Calculated properties

gas-phase dissociative ionization e⁻ + Pd(allyl)(NH2) → Pd(NH2) + allyl⁺ + 2 e⁻ by CCSD(T)//ωB97X-D3(BJ) (remark: not checked against measurements) -> thermodynamic threshold (T = 0 K) 11.12 eV
gas-phase dissociative electron attachment e⁻ + Mn(MeCp)(CO) → Mn(CO) + MeCp⁻ by ωB97M-V//ωB97X-D3(BJ) (remark: not checked against measurements; a ligand is only loosely held, with no true bond) -> thermodynamic threshold (T = 0 K) 1.14 eV
gas-phase dissociative ionization e⁻ + SnH3(OiPr) → SnH3 + OiPr⁺ (rearranged) + 2 e⁻ by ωB97M-V//ωB97X-D3(BJ) (remark: not checked against measurements) -> thermodynamic threshold (T = 0 K) 8.86 eV
the gas-phase dissociative ionization e⁻ + RuCpEt(CO) → RuCp(CO) + C2H5⁺ + 2 e⁻ by B2GP-PLYP-D3(BJ)//ωB97X-D3(BJ) (remark: not checked against measurements) -> thermodynamic threshold (T = 0 K) 11.28 eV
the gas-phase dissociative electron attachment e⁻ + ZnEt(SiMe3) → Zn(SiMe3)⁻ + C2H5 by r²SCAN-D4//ωB97X-D3(BJ) (remark: not checked against measurements) -> thermodynamic threshold (T = 0 K) 1.72 eV
OH⁺ + MoF4 + 2e⁻ fragmentation channel of gas-phase MoF4(OH) under electron impact by CCSD(T)//ωB97X-D3(BJ) (remark: not checked against measurements; some of this molecule's thresholds have a large triples correction) -> thermodynamic threshold (T = 0 K) 16.33 eV
dissociative electron attachment to gas-phase AsHBr yielding Br⁻ and AsH by B2GP-PLYP-D3(BJ)//ωB97X-D3(BJ) (remark: not checked against measurements) -> thermodynamic threshold (T = 0 K) -0.66 eV
gas-phase dissociative electron attachment e⁻ + ReO3Me → ReO3 + CH3⁻ by r²SCAN-D4//ωB97X-D3(BJ) (remark: not checked against measurements) -> thermodynamic threshold (T = 0 K) 3.53 eV
gas-phase dissociative ionization e⁻ + Hf(MeCp)2Me(OMe) → Hf(MeCp)Me(OMe)⁺ + MeCp + 2 e⁻ by PBE0-D3(BJ)//ωB97X-D3(BJ) (remark: not checked against measurements) -> thermodynamic threshold (T = 0 K) 9.63 eV
gas-phase dissociative ionization e⁻ + TaCl3(NMe2) → TaCl3 + NMe2⁺ + 2 e⁻ by r²SCAN-D4//ωB97X-D3(BJ) (remark: not checked against measurements; a ground state's spin is unsure; the ion is taken intact, though it has a lower isomer) -> thermodynamic threshold (T = 0 K) 12.29 eV
gas-phase dissociative electron attachment e⁻ + SnMe(NH2)2 → SnMe(NH2)⁻ + NH2 by ωB97M-V//ωB97X-D3(BJ) (remark: not checked against measurements) -> thermodynamic threshold (T = 0 K) 1.28 eV
gas-phase dissociative electron attachment e⁻ + Mn(EtCp)2 → Mn(EtCp)⁻ + EtCp by B2GP-PLYP-D3(BJ)//ωB97X-D3(BJ) (remark: not checked against measurements; a ground state's spin is unsure) -> thermodynamic threshold (T = 0 K) 2.10 eV
the gas-phase dissociative electron attachment e⁻ + SiFClBr → SiFCl + Br⁻ by r²SCAN-D4//ωB97X-D3(BJ) (remark: not checked against measurements) -> thermodynamic threshold (T = 0 K) -0.92 eV
gas-phase dissociative electron attachment e⁻ + SiH3(OPh) → SiH2(OPh) + H⁻ by ωB97M-V//ωB97X-D3(BJ) (remark: not checked against measurements) -> thermodynamic threshold (T = 0 K) 3.19 eV
electron-impact fragmentation of SnH2F2 gas into the cation SnHF2⁺ and the atomic anion H⁻ by ωB97M-V//ωB97X-D3(BJ) (remark: not checked against measurements) -> thermodynamic threshold (T = 0 K) 11.24 eV
the gas-phase dissociative ionization e⁻ + GaF(OH)2 → Ga(OH)2 + F⁺ + 2 e⁻ by B2GP-PLYP-D3(BJ)//ωB97X-D3(BJ) (remark: not checked against measurements) -> thermodynamic threshold (T = 0 K) 22.72 eV
the gas-phase dissociative electron attachment e⁻ + InMe2(NH2) → InMe(NH2)⁻ + CH3 by ωB97M-V//ωB97X-D3(BJ) (remark: not checked against measurements; a structure keeps a stray imaginary mode) -> thermodynamic threshold (T = 0 K) 1.29 eV
gas-phase ion-pair formation e⁻ + AsH2(NHMe) → AsH2⁻ + NHMe⁺ (rearranged) + e⁻ by r²SCAN-D4//ωB97X-D3(BJ) (remark: not checked against measurements) -> thermodynamic threshold (T = 0 K) 7.31 eV
the gas-phase ion-pair formation e⁻ + ZrF4(OH2) → ZrF4⁻ + H2O⁺ + e⁻ by PBE0-D3(BJ)//ωB97X-D3(BJ) (remark: not checked against measurements) -> thermodynamic threshold (T = 0 K) 12.50 eV
dissociative ionization of gaseous BN by electron impact to give N + B⁺ + 2 e⁻, parent molecule: boron mononitride by CCSD(T)//ωB97X-D3(BJ) (remark: not checked against measurements) -> thermodynamic threshold (T = 0 K) 12.56 eV
the gas-phase dissociative electron attachment e⁻ + TiCpBr2 → TiBr2⁻ + Cp by PBE0-D3(BJ)//ωB97X-D3(BJ) (remark: not checked against measurements; a ground state's spin is unsure) -> thermodynamic threshold (T = 0 K) 2.49 eV
gas-phase dissociative electron attachment e⁻ + Al(NEt2) → Al⁻ + NEt2 by ωB97M-V//ωB97X-D3(BJ) (remark: not checked against measurements) -> thermodynamic threshold (T = 0 K) 3.42 eV
gas-phase dissociative ionization e⁻ + GaMe3(SMe2) → GaMe3⁺ + Me2S + 2 e⁻ by ωB97M-V//ωB97X-D3(BJ) (remark: not checked against measurements) -> thermodynamic threshold (T = 0 K) 9.11 eV
gas-phase dissociative attachment (e + Mo(NH2)4 → NH2⁻ + Mo(NH2)3) by r²SCAN-D4//ωB97X-D3(BJ) (remark: not checked against measurements) -> thermodynamic threshold (T = 0 K) 2.28 eV
gas-phase dissociative ionization e⁻ + SnCl2(NMe2) → SnCl(NMe2)⁺ + Cl + 2 e⁻ by r²SCAN-D4//ωB97X-D3(BJ) (remark: not checked against measurements; a structure keeps a stray imaginary mode) -> thermodynamic threshold (T = 0 K) 10.17 eV
the gas-phase dissociative electron attachment e⁻ + SiCl3I → SiCl3⁻ + I by r²SCAN-D4//ωB97X-D3(BJ) (remark: not checked against measurements) -> thermodynamic threshold (T = 0 K) 0.27 eV
gas-phase dissociative ionization e⁻ + GaMe3(AsH3) → GaMe3 + AsH3⁺ + 2 e⁻ by CCSD(T)//ωB97X-D3(BJ) (remark: not checked against measurements) -> thermodynamic threshold (T = 0 K) 9.91 eV
the gas-phase dissociative ionization e⁻ + WOCl4 → WCl4 + O⁺ + 2 e⁻ by B2GP-PLYP-D3(BJ)//ωB97X-D3(BJ) (remark: not checked against measurements) -> thermodynamic threshold (T = 0 K) 20.04 eV
gas-phase dissociative ionization e⁻ + SiMe(OH)2 → Si(OH)2⁺ + CH3 + 2 e⁻ by PBE0-D3(BJ)//ωB97X-D3(BJ) (remark: not checked against measurements) -> thermodynamic threshold (T = 0 K) 10.80 eV
MoO2F + Cl⁺ + 2e⁻ channel in the electron ionization of gas-phase MoO2FCl by CCSD(T)//ωB97X-D3(BJ) (remark: not checked against measurements; some of this molecule's thresholds have a large triples correction) -> thermodynamic threshold (T = 0 K) 17.13 eV
gas-phase ion-pair formation e⁻ + GaH3(thf) → GaH2(thf)⁺ + H⁻ + e⁻, thf: tetrahydrofuran by B2GP-PLYP-D3(BJ)//ωB97X-D3(BJ) (remark: not checked against measurements) -> thermodynamic threshold (T = 0 K) 8.09 eV
gas-phase dissociative electron attachment e⁻ + HfCl3(NEt2) → HfCl3⁻ + NEt2 by ωB97M-V//ωB97X-D3(BJ) (remark: not checked against measurements) -> thermodynamic threshold (T = 0 K) 2.88 eV